Ba2Sn intermetallic (Pnma), (010)-oriented surface, t_film = 11.1 Å | HSE | calculated smallest direct gap: 0.480 eV
Pt3Se2Te4(010) surface (Cm), t_film = 7.9 Å | r²SCAN+SOC | average DOS within approximately ±0.2 eV of the Fermi level: 0.475 states/eV per atom
Zn3S2Se (P3m1), As substitutional on S (site 2 of 2), 1-in-8 replacement | PBE+U (remark: doubtful: the moment doesn't fit the electron count, so bands are partly filled on this k-mesh) | calculated largest eigenvalue gap in the neighborhood of the Fermi level: 1.766 eV | calculated HOMO-LUMO gap: 0.000 eV
thallium gallium diselenide(100) surface (I4/mcm), t_film = 15.6 Å | r²SCAN | ionization potential: 5.67 eV